DFT results

crystal; space group; system; functional; remark; result
L12 Fe3Ge; -; -; DFT (PBEsol); -; "N(E) within ~0.2 eV of EF 0.771 states/eV per atom; mean carrier speed at the Fermi energy 2.393 10⁵ m/s; near-EF spin polarization -65.52 %; Hill-averaged shear modulus GH 73.28 GPa; E_Hill 197.1 GPa; C11 259.7 GPa"
hexagonal Ni2Mo3O8; P63mc; (0001) in-plane biaxial strain of -1%; PBEsol+DMFT; doubtful: a label or description may not fit the structure that was computed; "max. long-lived d moment (PM state) 1.868 μB; largest instantaneous d-electron local moment 1.919 μB"